Simulation summary

Measurements on Y2Fe14B (P42/mnm) find a saturation moment per atom of 1.79 μB (tetragonal R2Fe14B, 77 K). With HSE, we obtain for Y2Fe14B (space group P4_2/mnm, No. 136) a magnetic moment per atom of 2.13 μB/atom.